Computed values

[HSE06] Ca2Ni4InSb3 (C222), Ba substituting for Ca, 1 in 6: D(E) averaged from about 0.4 eV below to about 0.4 eV above EF = 0.396 states/eV per atom
[PBEsol] SnTaTi, (001) surface slab, thickness of about 7 Å, with substitution of the outermost Sn by Sb: average nearest-neighbor distance = 2.796 Å, separation of the outermost nuclei along the surface normal = 4.467 Å, nearest-neighbour separation between a substitutional atom and the host film = 2.797 Å
[r2SCAN] ZrTe (zirconium monotelluride) (P-6m2, hexagonal), substitutional vanadium on the zirconium site, 1/18 substitution: spin polarization P close to the Fermi level = 26.06 %
[r2SCAN] γ′-AlPt3, substitutional palladium on the aluminum site (PdAl), 25% Pd doping: D(E) averaged from about 0.4 eV below to about 0.4 eV above EF = 0.788 states/eV per atom